## Mg<sub>3</sub>CdO<sub>4</sub> (space group Cmmm), Hg dopant on a Cd site (HgCd), 1 out of 4
SevenNet-l3i5 (machine-learned potential) results
substitution energy E<sub>sub</sub>: 2.3 eV